Calculated properties

Hf₇Ta₉N₂₄ (R3̄, #148), (404̄1) facet
functional: r²SCAN
work function: 3.63 eV